TlPb2LaSnSe4S (space group R3m), element: Sn / r2SCAN, calibrated / IS (119Sn): 3.77 mm/s
Cs2CaSnF6 (space group Fm-3m) / r2SCAN, calibrated / IS (119Sn): 4.54 mm/s